Computed values

Within DFT (r2SCAN), SrMg2Si2 (P2_1/m, monoclinic) is found to have an unscreened Drude plasma frequency ħω_p of 2.30 eV, a smallest eigenvalue of the unscreened plasma frequency tensor of 0.63 eV, a lowest plasmon frequency of 12.77 eV, an αs (opaque sample) of 53 %, a daylight transmittance of a 10 nm film of 22 % and a spectral width of the hyperbolic regime of 0.31 eV.